Relaxed structures from a DFT study of these cases:
- AlCl3 adsorbed on a full inhibitor layer of butanethiol (bound by BuSH → C4H9S* + ½ H2; 5.9 per nm²) on bare Mo(110)
- the reaction AlCl3 → AlCl* + Cl* + Cl* at a full inhibitor layer of butanethiol (bound by BuSH → C4H9S* + ½ H2; 5.9 per nm²) on bare Mo(110)
- the reaction [C4H9S]* + AlCl3 → Cl* + [C4H9S]AlCl2 at a full inhibitor layer of butanethiol (bound by BuSH → C4H9S* + ½ H2; 5.9 per nm²) on bare Mo(110)
- the reaction AlCl3 → AlCl2* + Cl* at a full inhibitor layer of butanethiol (bound by BuSH → C4H9S* + ½ H2; 5.9 per nm²) on bare Mo(110)
- AlCl3 adsorbed on a full inhibitor layer of butanethiol (bound by BuSH → C4H9S* + ½ H2; 5.9 per nm²), less one molecule per cell, on bare Mo(110)
- the reaction [C4H9S]* + AlCl3 → Cl* + [C4H9S]AlCl2* at a full inhibitor layer of butanethiol (bound by BuSH → C4H9S* + ½ H2; 5.9 per nm²), less one molecule per cell, on bare Mo(110)
- the reaction AlCl3 → AlCl3* (between the inhibitors) at a full inhibitor layer of butanethiol (bound by BuSH → C4H9S* + ½ H2; 5.9 per nm²), less one molecule per cell, on bare Mo(110)
- the reaction AlCl3 → AlCl2* + Cl* at a full inhibitor layer of butanethiol (bound by BuSH → C4H9S* + ½ H2; 5.9 per nm²), less one molecule per cell, on bare Mo(110)

They can include metastable forms and reference structures, such as a clean host or a free molecule. Learned potentials proposed many of the starting structures, and made any amorphous part.

A slab (AlC32Cl3H72Mo88S8), relaxed in r2SCAN+rVV10 with the first 44 atoms held:
204
Lattice="12.9631 0 0 -6.1003 11.8623 0 0 0 30" pbc="T T F"
Mo 6.482 0 6
Mo 9.15 0.539 6
Mo 11.819 1.078 6
Mo 1.525 1.618 6
Mo 4.194 2.157 6
Mo 6.863 2.696 6
Mo 9.532 3.235 6
Mo -0.762 3.774 6
Mo 1.906 4.314 6
Mo 4.575 4.853 6
Mo 7.244 5.392 6
Mo -3.05 5.931 6
Mo -0.381 6.47 6
Mo 2.288 7.01 6
Mo 4.957 7.549 6
Mo 7.625 8.088 6
Mo -2.669 8.627 6
Mo 0 9.166 6
Mo 2.669 9.706 6
Mo 5.338 10.245 6
Mo -4.957 10.784 6
Mo -2.288 11.323 6
Mo 0 0 8.223
Mo 2.669 0.539 8.223
Mo 5.338 1.078 8.223
Mo 8.007 1.618 8.223
Mo 10.676 2.157 8.223
Mo 0.381 2.696 8.223
Mo 3.05 3.235 8.223
Mo 5.719 3.774 8.223
Mo 8.388 4.314 8.223
Mo -1.906 4.853 8.223
Mo 0.763 5.392 8.223
Mo 3.431 5.931 8.223
Mo 6.1 6.47 8.223
Mo 8.769 7.01 8.223
Mo -1.525 7.549 8.223
Mo 1.144 8.088 8.223
Mo 3.813 8.627 8.223
Mo 6.482 9.166 8.223
Mo -3.813 9.706 8.223
Mo -1.144 10.245 8.223
Mo 1.525 10.784 8.223
Mo 4.194 11.323 8.223
Mo 11.79 1.097 10.424
Mo 1.536 1.595 10.445
Mo 6.836 2.724 10.441
Mo 1.883 4.339 10.433
Mo 7.252 5.378 10.444
Mo -3.061 5.951 10.44
Mo 7.607 8.09 10.449
Mo 2.658 9.727 10.438
Mo 5.36 10.223 10.427
Mo -2.304 11.338 10.426
Mo 0.393 11.845 10.441
Mo 9.147 0.542 10.45
Mo 4.184 2.16 10.457
Mo 9.541 3.231 10.46
Mo -0.772 3.773 10.458
Mo 4.551 4.856 10.464
Mo -0.38 6.471 10.477
Mo 2.295 7.005 10.462
Mo 4.964 7.544 10.46
Mo -2.66 8.618 10.465
Mo 0.014 9.165 10.47
Mo -4.947 10.78 10.458
Mo 8 1.606 12.54
Mo 5.334 1.044 12.568
Mo 0.377 2.648 12.565
Mo 3.072 3.252 12.593
Mo 8.394 4.333 12.648
Mo -1.935 4.802 12.579
Mo 6.131 6.49 12.583
Mo 1.135 8.061 12.625
Mo 3.845 8.649 12.565
Mo -3.794 9.702 12.569
Mo -1.121 10.236 12.583
Mo 4.239 11.275 12.583
Mo 6.853 11.855 12.57
Mo 10.655 2.122 12.7
Mo 5.766 3.741 12.718
Mo 0.803 5.41 12.663
Mo 3.388 5.886 12.68
Mo 8.788 6.98 12.653
Mo -1.545 7.557 12.714
Mo 6.513 9.169 12.682
Mo 2.66 0.524 12.781
Mo 1.544 10.8 12.756
S 9.156 0.541 14.347
S -0.454 4.05 14.341
S 4.621 7.251 14.343
S 4.017 1.993 14.386
S 0.214 9.528 14.448
S -4.86 11.059 14.431
S 7.237 3.733 14.724
S -2.859 6.796 14.694
H 7.282 6.047 15.479
H -2.728 9.047 15.622
H 0.865 1.022 15.899
H 0.258 11.379 15.921
C 7.053 5.093 15.963
C -3.028 8.079 16.031
H 3.997 3.659 16.052
H 0.821 6.122 16.074
C 0.093 10.318 16.129
C -5.193 11.81 16.108
C 9.126 0.723 16.192
C 3.897 2.575 16.154
C -0.371 4.336 16.158
C 4.325 7.423 16.155
H 3.263 7.672 16.228
H 10.015 2.671 16.288
H 1.752 4.649 16.293
H 5.999 5.091 16.252
H -4.093 8.128 16.279
H 4.969 9.459 16.256
H 8.116 1.075 16.419
H 11.169 1.345 16.422
H -1.312 4.837 16.404
H -0.951 10.192 16.427
H 6.768 11.467 16.377
H 2.874 2.35 16.468
H 6.257 8.291 16.508
H -0.364 3.344 16.614
C 0.827 5.155 16.593
H 4.501 6.45 16.621
H 3.163 11.579 16.593
C 10.171 1.679 16.729
H 5.927 2.12 16.651
C 5.206 8.505 16.745
H 2.069 9.827 16.819
H -3.164 11.653 16.781
H 8.988 4.888 16.862
H -1.131 7.646 16.919
C 4.935 2.018 17.105
C 7.935 4.836 17.169
C -2.187 7.655 17.222
C 1.038 9.797 17.19
C -4.173 11.462 17.166
H 4.767 0.948 17.272
H 0.817 8.744 17.405
H -4.223 10.39 17.378
H 7.765 3.813 17.53
H -2.436 6.618 17.484
H 7.876 6.838 17.96
C 0.774 5.351 18.107
H 2.296 6.935 18.096
H 1.825 1.462 18.246
H 5.105 3.83 18.245
H -2.16 9.575 18.196
H 1.058 11.687 18.207
C 10.077 1.747 18.255
C 7.664 5.818 18.303
C 5.025 8.617 18.254
C 4.893 2.77 18.436
H -0.115 5.936 18.357
H 5.535 10.717 18.412
C 1.703 0.391 18.454
H 9.072 2.088 18.53
H 11.019 3.681 18.532
H 6.595 5.794 18.543
C -2.369 8.533 18.455
H 3.962 8.754 18.478
C 0.899 10.634 18.462
H 0.654 4.383 18.601
H 10.173 0.735 18.665
H -0.836 2.315 18.687
H 2.886 5.386 18.661
C 2.009 6.044 18.659
H 5.315 7.673 18.726
H 6.897 9.626 18.669
H 0.664 0.264 18.779
H 3.878 2.729 18.848
H -3.422 8.505 18.761
H -0.136 10.565 18.816
C 11.112 2.657 18.901
C 5.827 9.76 18.856
H 6.9 2.261 19.081
H 3.685 0.043 19.261
H 2.889 10.419 19.293
H 9.54 5.527 19.353
H -0.431 8.146 19.352
C 5.877 2.236 19.467
C 8.467 5.511 19.559
C -1.489 8.112 19.625
C 1.851 10.242 19.582
C -3.459 11.835 19.578
H 5.651 1.201 19.731
H 1.776 6.469 19.66
H 1.752 9.185 19.846
H 8.221 4.517 19.943
H -1.716 7.093 19.948
H 5.683 9.833 19.936
H -3.644 10.8 19.874
H 10.994 2.683 19.987
H 5.85 2.831 20.382
H 8.268 6.233 20.354
H 2.518 0.603 20.459
H -1.624 8.769 20.487
H 1.658 10.823 20.485
Cl 4.775 5.708 20.893
Cl 1.931 3.518 21.012
Al 2.717 5.449 21.125
Cl 1.677 6.863 22.256

A slab (C32H72Mo88S8), relaxed in r2SCAN+rVV10 with the first 44 atoms held:
200
Lattice="12.9631 0 0 -6.1003 11.8623 0 0 0 27.5" pbc="T T F"
Mo 6.482 0 6
Mo 9.15 0.539 6
Mo 11.819 1.078 6
Mo 1.525 1.618 6
Mo 4.194 2.157 6
Mo 6.863 2.696 6
Mo 9.532 3.235 6
Mo -0.762 3.774 6
Mo 1.906 4.314 6
Mo 4.575 4.853 6
Mo 7.244 5.392 6
Mo -3.05 5.931 6
Mo -0.381 6.47 6
Mo 2.288 7.01 6
Mo 4.957 7.549 6
Mo 7.625 8.088 6
Mo -2.669 8.627 6
Mo 0 9.166 6
Mo 2.669 9.706 6
Mo 5.338 10.245 6
Mo -4.957 10.784 6
Mo -2.288 11.323 6
Mo 0 0 8.223
Mo 2.669 0.539 8.223
Mo 5.338 1.078 8.223
Mo 8.007 1.618 8.223
Mo 10.676 2.157 8.223
Mo 0.381 2.696 8.223
Mo 3.05 3.235 8.223
Mo 5.719 3.774 8.223
Mo 8.388 4.314 8.223
Mo -1.906 4.853 8.223
Mo 0.763 5.392 8.223
Mo 3.431 5.931 8.223
Mo 6.1 6.47 8.223
Mo 8.769 7.01 8.223
Mo -1.525 7.549 8.223
Mo 1.144 8.088 8.223
Mo 3.813 8.627 8.223
Mo 6.482 9.166 8.223
Mo -3.813 9.706 8.223
Mo -1.144 10.245 8.223
Mo 1.525 10.784 8.223
Mo 4.194 11.323 8.223
Mo 9.147 0.542 10.449
Mo 11.791 1.097 10.424
Mo 1.536 1.595 10.444
Mo 6.837 2.724 10.442
Mo 1.882 4.337 10.434
Mo 7.253 5.378 10.442
Mo -3.059 5.95 10.441
Mo 7.607 8.09 10.449
Mo 2.658 9.727 10.439
Mo 5.361 10.223 10.426
Mo -2.305 11.338 10.426
Mo 0.392 11.846 10.44
Mo 4.184 2.16 10.459
Mo 9.541 3.231 10.461
Mo -0.773 3.772 10.461
Mo 4.551 4.856 10.464
Mo -0.38 6.47 10.477
Mo 2.295 7.003 10.46
Mo 4.965 7.544 10.46
Mo -2.657 8.616 10.463
Mo 0.014 9.165 10.468
Mo -4.948 10.78 10.457
Mo 7.997 1.605 12.541
Mo 5.33 1.045 12.57
Mo 0.376 2.652 12.569
Mo 3.075 3.248 12.595
Mo 8.397 4.332 12.648
Mo -1.931 4.799 12.586
Mo 6.133 6.488 12.586
Mo 8.788 6.978 12.65
Mo 1.137 8.059 12.621
Mo 3.847 8.65 12.566
Mo -3.792 9.698 12.567
Mo -1.123 10.238 12.582
Mo 4.237 11.274 12.581
Mo 6.851 11.859 12.569
Mo 10.656 2.121 12.698
Mo 5.768 3.745 12.715
Mo 0.806 5.409 12.663
Mo 3.393 5.884 12.677
Mo -1.54 7.556 12.713
Mo 6.514 9.171 12.686
Mo 1.541 10.798 12.75
Mo 2.654 0.519 12.783
S 9.154 0.535 14.343
S 4.628 7.249 14.343
S 4.001 1.976 14.39
S -0.437 4.055 14.351
S 0.209 9.516 14.44
S -4.872 11.02 14.419
S 7.241 3.708 14.716
S -2.852 6.766 14.68
H 7.277 6.011 15.52
H -2.719 9.006 15.632
H 0.84 0.939 15.934
H 0.301 11.367 15.915
C 7.093 5.041 15.992
C -2.991 8.029 16.038
H 3.977 3.642 16.059
C 0.127 10.308 16.123
C -5.189 11.725 16.12
C 9.135 0.705 16.187
C 3.881 2.557 16.158
C -0.307 4.273 16.179
H 1.797 4.712 16.155
H 0.77 6.129 16.24
C 4.362 7.351 16.164
H 10.087 2.621 16.324
H 6.056 5.007 16.337
H 3.298 7.568 16.282
H -4.048 8.058 16.325
H 8.14 1.095 16.421
H 11.201 1.257 16.379
H 4.965 9.395 16.353
H -0.913 10.19 16.441
H 6.786 11.352 16.403
H 2.861 2.329 16.478
H -1.255 4.728 16.479
H 6.287 8.246 16.485
H 5.918 2.115 16.632
H -0.257 3.26 16.585
C 0.882 5.104 16.616
H 4.57 6.363 16.58
H 3.133 11.553 16.578
C 10.222 1.61 16.726
H -3.143 11.598 16.747
H 9.076 4.881 16.785
C 5.242 8.42 16.777
H 2.112 9.793 16.764
H -1.058 7.612 16.858
C 4.931 2.001 17.097
C 8.044 4.768 17.142
C -2.103 7.6 17.194
C 1.089 9.765 17.157
C -4.14 11.385 17.153
H 4.776 0.929 17.257
H -2.324 6.556 17.446
H 0.869 8.711 17.36
H -4.165 10.311 17.361
H 7.937 3.722 17.458
H 7.925 6.724 18.038
C 1.002 5.092 18.139
H 1.839 1.379 18.232
H 5.074 3.81 18.241
H -2.057 9.502 18.202
H 1.128 11.641 18.201
C 10.173 1.625 18.255
H 3.12 5.537 18.287
C 7.796 5.678 18.341
H 2.085 6.961 18.335
C 5.125 8.45 18.297
C 1.744 0.307 18.446
C 4.903 2.744 18.433
C -2.257 8.454 18.447
C 0.985 10.583 18.444
H 1.111 4.055 18.479
H 5.613 10.547 18.53
H 10.267 0.596 18.622
H 9.181 1.966 18.574
H -0.721 2.154 18.629
H -1.817 3.534 18.579
H 0.065 5.456 18.576
H 4.072 8.552 18.575
H 6.749 5.578 18.651
C 2.167 5.921 18.66
H 5.453 7.487 18.702
H 6.999 9.469 18.678
H 0.714 0.159 18.788
H -3.302 8.417 18.779
H -0.036 10.499 18.833
C 11.24 2.495 18.9
H 3.9 2.672 18.871
C 5.937 9.576 18.918
H 6.943 2.294 19.003
H 9.757 5.453 19.238
H 3.006 10.354 19.188
H -2.354 11.857 19.222
H -0.297 8.017 19.268
C 5.937 2.235 19.427
C 8.706 5.36 19.52
C 1.98 10.178 19.521
C -1.344 8.01 19.582
C -3.392 11.775 19.556
H 5.754 1.191 19.692
H 2.208 5.915 19.752
H 1.889 9.118 19.773
H 8.551 4.335 19.866
H -1.582 6.993 19.904
H -3.556 10.741 19.867
H 11.164 2.474 19.989
H 5.839 9.601 20.005
H 5.928 2.821 20.348
H 2.59 0.55 20.435
H 8.526 6.03 20.363
H 1.828 10.754 20.437
H -1.435 8.664 20.452

A slab (AlC32Cl3H72Mo88S8), relaxed in r2SCAN+rVV10 with the first 44 atoms held:
204
Lattice="12.9631 0 0 -6.1003 11.8623 0 0 0 30" pbc="T T F"
Mo 6.482 0 6
Mo 9.15 0.539 6
Mo 11.819 1.078 6
Mo 1.525 1.618 6
Mo 4.194 2.157 6
Mo 6.863 2.696 6
Mo 9.532 3.235 6
Mo -0.762 3.774 6
Mo 1.906 4.314 6
Mo 4.575 4.853 6
Mo 7.244 5.392 6
Mo -3.05 5.931 6
Mo -0.381 6.47 6
Mo 2.288 7.01 6
Mo 4.957 7.549 6
Mo 7.625 8.088 6
Mo -2.669 8.627 6
Mo 0 9.166 6
Mo 2.669 9.706 6
Mo 5.338 10.245 6
Mo -4.957 10.784 6
Mo -2.288 11.323 6
Mo 0 0 8.223
Mo 2.669 0.539 8.223
Mo 5.338 1.078 8.223
Mo 8.007 1.618 8.223
Mo 10.676 2.157 8.223
Mo 0.381 2.696 8.223
Mo 3.05 3.235 8.223
Mo 5.719 3.774 8.223
Mo 8.388 4.314 8.223
Mo -1.906 4.853 8.223
Mo 0.763 5.392 8.223
Mo 3.431 5.931 8.223
Mo 6.1 6.47 8.223
Mo 8.769 7.01 8.223
Mo -1.525 7.549 8.223
Mo 1.144 8.088 8.223
Mo 3.813 8.627 8.223
Mo 6.482 9.166 8.223
Mo -3.813 9.706 8.223
Mo -1.144 10.245 8.223
Mo 1.525 10.784 8.223
Mo 4.194 11.323 8.223
Mo 11.793 1.098 10.426
Mo 1.533 1.622 10.447
Mo 6.843 2.726 10.435
Mo 1.889 4.335 10.428
Mo 4.564 4.851 10.438
Mo 7.252 5.379 10.443
Mo 2.3 7.002 10.445
Mo 7.605 8.1 10.428
Mo -2.655 8.615 10.443
Mo -0.006 9.171 10.434
Mo 5.339 10.221 10.439
Mo -4.947 10.793 10.432
Mo -2.307 11.356 10.413
Mo 0.405 11.85 10.431
Mo 9.135 0.53 10.45
Mo 4.186 2.16 10.454
Mo 9.547 3.236 10.496
Mo -0.77 3.771 10.489
Mo -3.046 5.942 10.454
Mo -0.388 6.471 10.516
Mo 4.969 7.541 10.484
Mo 2.653 9.695 10.46
Mo -3.787 9.699 12.542
Mo -1.132 10.286 12.522
Mo 6.851 11.861 12.536
Mo 5.324 1.057 12.585
Mo 7.971 1.592 12.567
Mo 0.384 2.721 12.602
Mo 3.055 3.193 12.605
Mo 5.778 3.781 12.638
Mo 3.446 5.804 12.635
Mo 6.127 6.486 12.617
Mo 8.777 6.988 12.57
Mo 4.221 11.261 12.569
Mo 2.633 0.509 12.746
Mo 10.614 2.069 12.724
Mo 8.376 4.316 12.675
Mo 0.81 5.423 12.673
Mo -1.53 7.576 12.744
Mo 1.222 8.114 12.654
Mo 3.86 8.586 12.67
Mo 6.544 9.218 12.683
Mo 1.53 10.801 12.746
Mo -1.918 4.795 12.76
S -0.221 9.089 14.331
S 9.077 0.465 14.379
S 3.916 1.839 14.399
S -1.089 3.18 14.447
S 5.433 8.012 14.446
S -4.875 10.968 14.376
S -2.879 6.428 14.478
S 7.142 3.589 14.671
Al 2.365 7.153 14.874
Cl 3.722 5.376 15.209
Cl 0.613 5.757 15.257
H 7.483 5.785 15.615
H -0.273 11.477 15.888
C 7.089 4.854 16.023
H -3.007 8.222 16.025
H 6.664 9.337 15.975
H 1.185 0.719 16.126
C 5.724 8.807 16.095
C -0.507 9.375 16.128
C -5.168 11.52 16.141
C 8.818 0.903 16.168
C 3.592 1.778 16.218
H 9.115 1.948 16.216
C -1.377 2.825 16.243
C -3.107 7.148 16.184
H -1.593 9.405 16.217
H 4.908 9.529 16.173
H 7.735 0.873 16.297
H 11.447 1.743 16.27
H 2.649 2.316 16.342
H 6.041 5.018 16.27
H 6.715 11.431 16.279
H 8.812 6.951 16.427
H 1.183 10.623 16.398
H 3.446 0.723 16.451
H 10.638 3.31 16.479
C 0.104 10.687 16.552
H -0.102 8.521 16.667
H 4.825 3.424 16.829
Cl 2.489 8.16 16.808
H 5.623 1.863 16.913
H 0.674 2.839 16.896
H 8.924 4.215 16.927
H -1.139 6.641 16.856
H 10.618 0.024 16.968
H -3.334 10.753 16.973
C 4.673 2.376 17.093
C 9.545 0.061 17.194
C -0.291 3.252 17.21
H -0.174 4.336 17.201
C 7.871 4.324 17.212
C -2.162 6.608 17.235
H 4.998 7.108 17.211
H -4.714 9.708 17.219
C -4.405 10.76 17.205
H 3.096 10.886 17.167
H 6.735 7.364 17.31
C 5.771 7.876 17.289
H 7.515 3.314 17.449
H -2.382 5.551 17.418
C -0.207 11.028 18.008
H 6.196 0.2 18.195
H -1.294 11.007 18.151
H 8.169 6.179 18.266
H -2.007 8.434 18.365
C 7.771 5.182 18.467
H 4.574 9.131 18.525
H 1.841 0.547 18.574
C 9.336 0.666 18.584
H -0.771 1.703 18.632
H 9.671 1.709 18.566
C 4.262 2.264 18.561
C -0.629 2.789 18.624
C -2.226 7.377 18.553
C 5.565 8.673 18.574
H 6.284 9.499 18.612
C -4.64 11.382 18.58
H 3.352 2.855 18.71
H 6.717 5.332 18.715
H -5.719 11.465 18.749
H 8.263 0.701 18.8
H 3.996 1.225 18.782
H -1.594 3.221 18.915
H 0.172 9.08 18.909
H 1.552 10.156 18.921
H -3.241 7.35 18.964
C 0.467 10.122 19.029
H -0.223 6.826 19.169
H 6.258 2.163 19.402
H 1.376 2.681 19.433
H 5.565 3.783 19.39
H 9.573 4.455 19.421
C 5.332 2.728 19.535
H 5.024 11.703 19.498
C 0.429 3.179 19.645
H 0.612 4.256 19.63
C -1.24 6.815 19.57
H -2.924 10.524 19.602
C 8.511 4.577 19.651
H -4.4 9.573 19.746
C -4.008 10.593 19.718
C 3.952 11.779 19.699
H -1.484 5.779 19.818
H 4.979 7 19.82
C 5.682 7.837 19.841
H 3.57 10.762 19.806
H 8.114 3.592 19.904
H 6.688 7.425 19.956
H 0.217 10.426 20.049
H 8.436 5.209 20.539
H -1.243 7.391 20.497
H 5.009 2.596 20.57
H 9.927 0.424 20.658
H 0.128 2.901 20.658
H 5.464 8.434 20.729
H -4.212 11.057 20.684

A slab (C32H72Mo88S8), relaxed in r2SCAN+rVV10 with the first 44 atoms held:
200
Lattice="12.9631 0 0 -6.1003 11.8623 0 0 0 27.5" pbc="T T F"
Mo 6.482 0 6
Mo 9.15 0.539 6
Mo 11.819 1.078 6
Mo 1.525 1.618 6
Mo 4.194 2.157 6
Mo 6.863 2.696 6
Mo 9.532 3.235 6
Mo -0.762 3.774 6
Mo 1.906 4.314 6
Mo 4.575 4.853 6
Mo 7.244 5.392 6
Mo -3.05 5.931 6
Mo -0.381 6.47 6
Mo 2.288 7.01 6
Mo 4.957 7.549 6
Mo 7.625 8.088 6
Mo -2.669 8.627 6
Mo 0 9.166 6
Mo 2.669 9.706 6
Mo 5.338 10.245 6
Mo -4.957 10.784 6
Mo -2.288 11.323 6
Mo 0 0 8.223
Mo 2.669 0.539 8.223
Mo 5.338 1.078 8.223
Mo 8.007 1.618 8.223
Mo 10.676 2.157 8.223
Mo 0.381 2.696 8.223
Mo 3.05 3.235 8.223
Mo 5.719 3.774 8.223
Mo 8.388 4.314 8.223
Mo -1.906 4.853 8.223
Mo 0.763 5.392 8.223
Mo 3.431 5.931 8.223
Mo 6.1 6.47 8.223
Mo 8.769 7.01 8.223
Mo -1.525 7.549 8.223
Mo 1.144 8.088 8.223
Mo 3.813 8.627 8.223
Mo 6.482 9.166 8.223
Mo -3.813 9.706 8.223
Mo -1.144 10.245 8.223
Mo 1.525 10.784 8.223
Mo 4.194 11.323 8.223
Mo 11.792 1.11 10.414
Mo 1.549 1.614 10.44
Mo 6.84 2.717 10.445
Mo 1.88 4.337 10.427
Mo 7.25 5.373 10.448
Mo -3.051 5.957 10.45
Mo 2.319 6.991 10.424
Mo 2.653 9.707 10.439
Mo -2.298 11.348 10.425
Mo 0.403 11.846 10.438
Mo 9.137 0.532 10.459
Mo 4.186 2.16 10.462
Mo 9.536 3.233 10.472
Mo -0.781 3.775 10.463
Mo 4.559 4.852 10.461
Mo -0.379 6.48 10.471
Mo 4.98 7.552 10.468
Mo 7.603 8.086 10.455
Mo -2.662 8.62 10.471
Mo 0.007 9.162 10.453
Mo 5.347 10.227 10.451
Mo -4.953 10.783 10.45
Mo -0.005 0.022 12.52
Mo -3.78 9.705 12.54
Mo 5.319 1.046 12.565
Mo 8.009 1.583 12.581
Mo 0.391 2.709 12.583
Mo 3.05 3.26 12.613
Mo 8.394 4.324 12.64
Mo -1.895 4.855 12.61
Mo 0.819 5.419 12.602
Mo 3.415 5.884 12.615
Mo 6.117 6.465 12.613
Mo 8.795 6.975 12.64
Mo 1.19 8.044 12.593
Mo 3.845 8.595 12.593
Mo -1.146 10.28 12.559
Mo 4.22 11.289 12.571
Mo 10.658 2.118 12.693
Mo 5.763 3.763 12.722
Mo 2.619 0.511 12.79
Mo -1.517 7.566 12.766
Mo 6.54 9.222 12.783
Mo 1.532 10.764 12.762
S 0.09 9.236 14.331
S 8.942 0.324 14.424
S 3.973 1.933 14.362
S -1.034 3.422 14.381
S 5.248 7.856 14.413
S -5.106 10.871 14.419
S 7.248 3.582 14.672
S -2.912 6.885 14.719
H 12.526 0.476 15.629
H -2.533 9.073 15.73
H 7.851 5.576 15.921
H -4.208 8.548 15.904
H 1.975 7.841 15.994
C -3.17 8.222 15.99
C 6.933 11.427 15.952
C 7.144 4.763 16.105
H 6.129 5.168 16.114
H 6.171 10.659 16.102
C 8.313 0.395 16.179
C 3.945 2.253 16.179
C -1.222 3.089 16.199
C 4.945 8.024 16.242
C 0.197 9.004 16.164
H 1.381 11.55 16.209
H 7.905 1.407 16.252
H 10.914 2.38 16.28
H 4.571 3.141 16.31
H 4.361 8.944 16.317
H 2.254 9.543 16.26
H 2.91 2.521 16.409
H -0.478 8.177 16.383
H -0.292 2.598 16.497
H 4.283 7.185 16.48
H -2.41 4.812 16.576
C 1.622 8.706 16.569
H -0.19 9.92 16.622
H 5.459 0.834 16.709
H 3.822 0.205 16.816
H -0.695 5.074 16.805
H 6.791 8.9 16.935
H 1.575 0.65 17.026
C 4.438 1.091 17.012
C -1.503 4.353 16.98
H 6.74 7.155 17.068
H 10.178 0.804 17.169
C 6.136 8.058 17.179
H 3.642 10.972 17.167
C -5.177 11.645 17.18
C 9.329 0.121 17.266
H 8.485 3.591 17.303
H -1.936 7.074 17.328
H -4.515 10.786 17.335
H 6.804 3.109 17.427
C 7.462 3.985 17.373
C -2.861 7.659 17.369
H 9.32 6.942 17.648
H 1.873 6.282 17.947
C 1.76 8.441 18.068
H -1.94 9.429 18.147
H 12.354 0.852 18.241
H 0.241 6.89 18.203
H 2.808 8.563 18.357
C -2.722 8.724 18.447
C -6.051 11.857 18.414
C 4.404 1.442 18.499
C -1.661 4.086 18.478
C 1.29 7.048 18.466
H -3.647 9.306 18.508
H 6.246 10.995 18.525
C 8.688 0.29 18.643
H 10.581 3.271 18.618
H 8.005 5.649 18.614
C 5.641 8.188 18.621
H 1.199 9.197 18.63
H 8.223 1.281 18.695
H 3.416 1.845 18.749
H 5.114 2.256 18.687
H 0.14 2.887 18.716
C 7.318 4.798 18.653
H 6.307 5.222 18.699
H 4.987 9.066 18.689
H 1.772 11.429 18.74
H 5.007 7.325 18.858
H -2.106 4.97 18.95
H 0.342 4.584 19.138
H -0.431 11.662 19.139
C -0.353 3.743 19.181
H -2.159 11.353 19.31
C 4.712 0.258 19.403
H 1.389 6.881 19.54
H 7.362 9.195 19.465
H 1.472 1.09 19.635
H 7.413 7.443 19.625
C 0.841 0.201 19.697
C 6.753 8.31 19.652
C 9.663 0.121 19.799
H 10.464 0.863 19.75
H -1.447 7.592 19.788
C -2.393 8.14 19.814
H 4.028 10.994 19.784
H 8.606 3.578 19.903
C 7.592 3.985 19.912
H -4.605 11.212 19.899
H 6.899 3.143 19.997
H -3.169 7.443 20.141
H -0.515 3.494 20.232
H 4.762 0.556 20.453
H 0.178 0.323 20.557
H -2.305 8.919 20.575
H 6.35 8.394 20.663
H 9.159 0.237 20.761
H 7.486 4.595 20.812
